Simulation summary

hybrid DFT (HSE06) predicts that an O atom (bonded to 1 C at 1.13 Å; bonded to the added C; 2.1 Å into the amorphous SiO2 from the interface) at interstitial C (charge 0; 1.0 Å into the amorphous SiO2 from the interface) in a stack of SiO2 on 4H-SiC(1-100) (remark: one small model of the interface; includes a wider rearrangement of the stack; atoms move off their sites) has a ground-state intrinsic atomic orbital (IAO) charge on the oxygen atom of -0.19 e.
hybrid DFT (HSE06) gives an O atom (bonded to 2 Hf at 1.90 to 2.03 Å with an angle of 127°; 4.1 Å from the defect's centre; 2.4 Å into the amorphous HfO2 from the interface) at an O vacancy (charge +1; spin moment 1 μB; 3.2 Å into the amorphous HfO2 from the interface) in a stack of HfO2 on Si(001) (remark: one small model of the interface) a ground-state intrinsic atomic orbital (IAO) charge on the oxygen atom of -0.74 e.
hybrid DFT (HSE06) predicts that an O atom (bonded to 1 Al at 1.75 Å and 1 Zr at 1.94 Å with an angle of 177°; 1.5 Å from the defect's centre; 0.4 Å into the amorphous Al2O3 from the interface) at an O vacancy (charge +2; 0.5 Å into the amorphous Al2O3 from the interface) in a stack of amorphous ZrO2 on amorphous Al2O3 (remark: one small model of the interface; includes a wider rearrangement of the stack) has a ground-state intrinsic atomic orbital (IAO) charge on the oxygen atom of -0.79 e.
hybrid DFT (HSE06) predicts that an O atom (bonded to 1 Ga at 1.83 Å, 1 Zn at 1.84 Å and 1 In at 2.16 Å; 3.7 Å from the defect's centre; 1.8 Å into the amorphous In3GaZn2O8 from the interface) at an In vacancy with added H (charge 0; 1.7 Å into the amorphous In3GaZn2O8 from the interface) in a stack of amorphous In3GaZn2O8 capped with amorphous Al2O3 (remark: one small model of the interface) has a ground-state intrinsic atomic orbital (IAO) charge on the oxygen atom of -0.99 e.
hybrid DFT (HSE06) gives an O atom (bonded to 2 Al at 1.76 to 1.86 Å and 1 Ga at 1.83 Å; 3.3 Å from the defect's centre; 0.1 Å into the amorphous Al2O3 from the interface) at an O vacancy with added NH (charge 0; 0.6 Å into the amorphous Al2O3 from the interface) in a stack of amorphous InGa3Zn2O8 capped with amorphous Al2O3 (remark: one small model of the interface; includes a wider rearrangement of the stack) a ground-state intrinsic atomic orbital (IAO) charge on the oxygen atom of -0.88 e.
hybrid DFT (HSE06) predicts that an O atom (bonded to 2 Si at 1.61 to 1.67 Å with an angle of 131°; 3.1 Å from the defect's centre; 1.5 Å into the amorphous SiO2 from the interface) at a Si dangling bond (backed by two Si and one Ge, a centre of the Pb family) (charge -1; 0.7 Å into the Si0.75Ge0.25 from the interface) in a stack of SiO2 on (001)-oriented Si0.75Ge0.25 strained to match the silicon lattice (remark: one small model of the interface; the alloy is an ordered stand-in) has a ground-state intrinsic atomic orbital (IAO) charge on the oxygen atom of -0.92 e.
hybrid DFT (HSE06) predicts that an O atom (bonded to 3 Zn at 1.98 to 2.08 Å and 1 In at 2.15 Å; 2.9 Å from the defect's centre; 5.7 Å into the amorphous InGaZn4O7 from the interface) at an O vacancy (charge 0; 5.5 Å into the amorphous InGaZn4O7 from the interface) in a stack of amorphous InGaZn4O7 capped with amorphous HfO2 (remark: one small model of the interface) has a ground-state intrinsic atomic orbital (IAO) charge on the oxygen atom of -1.20 e.
hybrid DFT (HSE06) predicts that an O atom (bonded to 1 Hf at 2.06 Å and 2 In at 2.08 to 2.12 Å; 2.6 Å from the defect's centre; 0.5 Å into the amorphous HfO2 from the interface) at an O vacancy with added F (charge +1; 2.3 Å into the amorphous HfO2 from the interface) in a stack of amorphous In2O3 capped with amorphous HfO2 (remark: one small model of the interface) has a ground-state intrinsic atomic orbital (IAO) charge on the oxygen atom of -0.82 e.
hybrid DFT (HSE06) gives an O atom (bonded to 2 O at 1.40 to 1.41 Å with an angle of 107°; bonded to the added O; 6.2 Å into the amorphous InGaZnO4 from the other interface) at interstitial O (charge +2; 6.2 Å into the amorphous InGaZnO4 from the interface) in a stack of amorphous InGaZnO4 capped with amorphous SiO2 (remark: one small model of the interface; includes a wider rearrangement of the stack; an unsure alignment; atoms move off their sites) a ground-state intrinsic atomic orbital (IAO) charge on the oxygen atom of -0.07 e.